Simulation summary

[r2SCAN+rVV10] layered hexagonal (held flat) AlN with La on 25% of the cation sites, stress-free, one quasi-random Al36La12N48 cell: average Bader charge per Al atom = 2.48 e, average Bader charge per La atom = 1.80 e, average Bader charge per N atom = -2.31 e
[transition-state theory on rev-vdW-DF2//r2SCAN+rVV10] Si0.5Ge0.5(100), with OH on each dimer's Si and H on its Ge, on alternate sides of the row, butanethiol adsorbed, 1.22 nm² supercell, gas pressure 10 Pa (remark: not checked against measurements; one random arrangement of the alloy): log10(θ) at adsorption-desorption equilibrium for the intact molecule, 250 °C, reactions ignored = -7.8
[ωB97M-V//PBE0-D3(BJ)] gas-phase reaction GeMeCl3 → GeMeCl2 + Cl: bond dissociation energy at 298 K (as an enthalpy) = 391.0 kJ mol⁻¹, Gibbs free energy change of the reaction at 298 K and 1 bar = 347 kJ mol⁻¹, Gibbs free energy change of the reaction at 500 K and 1 bar = 316 kJ mol⁻¹, Gibbs free energy change of the reaction at 700 K and 1 bar = 286 kJ mol⁻¹
[RPBE//r2SCAN+rVV10] fluorinated bixbyite In2O3(111), with 3.4 F per nm², reaction InH3* → In vacancy + InH3(g) at a top In atom (originally bonded to 3 O and 3 F), 1.78 nm² cell (remark: not checked against measurements; a state may be metastable): desorption energy of the volatile etch product = 1.24 eV
[r2SCAN+rVV10//rev-vdW-DF2] the reaction WO2Cl2* → WO2Cl* + Cl* on Si-terminated tetragonal WSi2(112) (remark: the same calculation in rev-vdW-DF2 missed its lab check; it probably has a faster way to split): activation energy from the adsorbed reactant = 0.78 eV, ETS relative to the gas-phase reactant = -2.54 eV
[rev-vdW-DF2] N/Ti-terminated TiN(100) with adsorbed CH3C (remark: this method missed its lab check): formation energy relative to CH4(g) and H2(g) = 2.95 eV
[ωB97M-V//ωB97X-D3(BJ)] gas-phase protolysis Ru(EtCp)(dmpd) + HCl → Ru(EtCp)Cl + Hdmpd, Hdmpd: 2,4-dimethyl-1,3-pentadiene, dmpd: 2,4-dimethylpentadienyl: κ_Eck at 100 °C for the highest-lying TS = 1, κ_Eck at 200 °C for the highest-lying TS = 1, κ_Eck at 300 °C for the highest-lying TS = 1, κ_Eck at 400 °C for the highest-lying TS = 1
[r2SCAN+rVV10] Si28B6P4O75 model of BPSG with three B and two P for every 14 Si, reaction P=O + NH3 → P(NH2)-OH of one molecule with one P=O bond, at one 1.45 Å bond picked as typical, with the attacked P bonded to O at 1.45, O at 1.56, O at 1.57 and O at 1.58 Å, and the double bond's O to 1 P, at the transition state (remark: the glass is a bond-switching model): net atomic charge on the attacked P (Bader) = 3.72 e, partial charge on the double bond's oxygen from Bader analysis = -1.41 e, Bader charge of the nitrogen from the molecule = -1.40 e, net atomic charge of the transferred H from Bader analysis = 0.58 e
[rev-vdW-DF2] H atom transfer from adsorbed CH3C(CH2)CH2 to the Al-terminated RuAl(100) surface, leaving CH3C(CH)CH2* (remark: this method missed its lab check): activation energy from the adsorbed reactant = 1.48 eV
[optB88-vdW//r2SCAN+rVV10] a-HfO2 (6.7 OH/nm²), reaction O-H* + HfCp(NMe2)3 → O-Hf(C5H5)(NMe2)2* + HNMe2 (HfCp(NMe2)3 = (cyclopentadienyl)tris(dimethylamido)hafnium) at a full inhibitor layer of pyrrole (bound by pyrrole + OH* → C4H4N* + H2O; 3.3 per nm²), surface cell area 1.19 nm² (remark: not checked against measurements; a surface atom is drawn up, over an unknown barrier; one patch of a glass that a learned potential made; other bonds change too): final-state energy with products adsorbed, relative to reactants at infinite separation = -0.49 eV, reaction energy from the separated reactants to the separated products = -0.43 eV
[GGA-PBEsol] Ni-decorated Σ11 (113)[1-10] STGB of FCC Cu, number of solute atoms per unit GB area = 1.18 nm⁻² (remark: the same calculation in r2SCAN missed its lab check; the solute's site lies off the boundary plane): minimum segregation energy over all sites, relative to the most stable bulk Cu site (negative if bound) = 0.02 eV
[ωB97M-V//ωB97X-D3(BJ)] gas-phase reaction Mo(MeCp)(CO)(NO) + Si(NH2)4 → MoH(NHSi(NH2)3)(MeCp)(CO)(NO), second reactant: a molecular model of an amino group; surface modeled: silicon nitride (remark: not checked against measurements): Δ‡H at 298 K (singlet PES, referenced to separated reactants) = -1.4 kJ mol⁻¹
[GGA-PBEsol] Ca:Hf0.5Zr0.5O2 in the antipolar Pbca phase, 3.12 cation% Ca, with compensating V_O on 1.56% of O sites, εxx = εyy = 0% referred to the polar phase's (001) plane, this phase's own lowest-energy orientation, one SQS realization, Zr16Hf15CaO63 (remark: not checked against measurements): ΔE vs. polar Pca21 film = -10.7 meV per formula unit
[ωB97M-V//ωB97X-D3(BJ)] gas-phase OH⁺ formation via e⁻ + MoCl5(OH) → MoCl5 + OH⁺ + 2e⁻ (remark: not checked against measurements): minimum energy thermochemically required for the reaction at 0 K = 14.67 eV
[r2SCAN ΔSCF on r2SCAN+rVV10 geometries] bare AlN(10-10), surface Al atom (bonded to 3 N, and to Br of the adsorbate; 0.1 Å below the adsorbate-free surface's top heavy atom) beside intact adsorbed HBr, coverage 1.08 per nm² (remark: its lab check passed, but had no case like this; at best metastable, as a reacted form is lower): Al 2p3/2 binding energy shift relative to the substrate peak = 0.66 eV, Al 2p3/2 BE shift from the substrate line (initial-state part only) = 0.55 eV, final-state (screening) contribution to the Al 2p3/2 binding energy shift from the substrate line = 0.11 eV
[GGA-PBEsol] Mg:HfO2 in the antipolar Pbca phase, 6.25 cation% Mg, with compensating V_O on 3.12% of O sites, fully relaxed, single Hf30Mg2O62 SQS (remark: not checked against measurements): short lattice constant of the pseudocubic cell = 4.996 Å, intermediate edge length of the pseudocubic cell = 5.059 Å, largest of the three pseudocubic cell lengths = 5.193 Å